First-principles data

At the r²SCAN on HSE06 geometries level, the C-C pair (C(O)–C(O)) in hafnium dioxide (Pca21) (charge -1, spin 1/2, on the O site with 4 Hf at a mean 2.18 Å and the O site with 4 Hf at a mean 2.18 Å, about C1 symmetry, nucleus: Hf with 6 O at 2.05 to 2.42 Å and 1 C at 2.52 Å, 2.52 Å from the atom with the most spin) (remark: hardly checked against measurements for such a metal; the electron may be partly the host's own; the orbital term is left out, and may be large; the isotropic part lacks core polarization) shows an isotropic component of the ¹⁷⁷Hf hyperfine tensor of 47.5 MHz and a ¹⁷⁷Hf dipolar HFC A_dip (A∥ = A_iso + 2A_dip) of 5.95 MHz.